## Cu2ZnGeTeS3 (P1), carriers: electrons
HSE06 hybrid DFT results
smallest HSE06 direct gap between the first and second conduction bands near the band edge (up to 5 eV): 1.08 eV

## Ba3BiBO3 (P63/mmc)
strained cells' levels (r2SCAN, without spin-orbit coupling) results
hole deformation potential Ξh: 1.9 eV

## monoclinic AgZnGaS₃ (Cm)
r2SCAN meta-GGA results
maximum directional lattice thermal conductivity at 300 K from the Boltzmann transport equation with r2SCAN: 3.70 W/m·K

## cubic PbCr₄S₈ (F4̄3m)
HSE06 hybrid DFT results
calculated bandgap: 0.00 eV

## Ra2MnTiO5 (Ima2)
r2SCAN+U results
magnetic moment per atom: 0.00 μB per atom

## orthorhombic Tm₅Sb₂ (Cmcm)
Meep, on r2SCAN results
WGP ER (λ = 365 nm): 25.6 dB
TM transmittance of the wire-grid polarizer at 365 nm: 66 %

## Mg6GaGe2 (Immm), wavelength: 1240, thickness: 10
r2SCAN+rVV10 results
reflectance difference between polarizations at 1240 nm: 33 points

## rhombohedral CoSnF₆ (R3̄)
r2SCAN meta-GGA results
modulus of elasticity in shear: 27 GPa
E-modulus: 59 GPa

## orthorhombic Tl₅Nb₂S₄Br₉(121) surface (Immm)
r2SCAN+rVV10 results
E_surf: 0.27 J/m2

## tetragonal Ag₂CdSiTe₄ (I4̄2m)
r2SCAN+rVV10 results
total (electronic + ionic) dielectric constant: 11.7

## orthorhombic La₂PdSe₃ (Pnma)
r2SCAN+rVV10 results
atomic volume: 24.8 Å3/atom

## orthorhombic ZnBeO₂ (Pna2₁)
HSE06 hybrid DFT results
ΔHf: -2.17 eV/atom